* Cs₂NaFe₂Co₁₀As₃₆ (space group P3̄, No. 147): DFT (r2SCAN) elastic shear modulus 96 GPa, elastic modulus (E) 226 GPa
* CuC2NH2Br (space group P-1): r2SCAN+D4 mass density 3.25 g cm⁻³, signed distance to the hull of all other phases (positive above) 208 meV atom⁻¹
* NaLiHfN₂ (space group P3m1, No. 156): DFT (r2SCAN) enthalpy of formation -1.12 eV per atom
* Ca2Pd6Si (space group R-3m): DFT (LDA) bulk modulus 138 GPa
* Sc6Ir2O (space group P21/c): DFT (r2SCAN) magnetic moment per atom 0.00 μB/atom
* Co₃Si (space group Cmcm, No. 63): DFT (r2SCAN) mass density 8.11 g cm⁻³, cohesive energy 4.94 eV per atom, Fermi-level density of states 0.472 per eV per atom
* (101̄0) Cu₁₈In₉Ga₈SbO₃₆ surface (space group P3̄m1, No. 164): DFT (r2SCAN) (remark: perhaps lowered by a distortion) γ_surf 0.63 J m⁻²
* Pb₃Ti₂SnO₁₂ (space group P1̄, No. 2): r2SCAN+rVV10 mean atomic volume 12.0 A^3/atom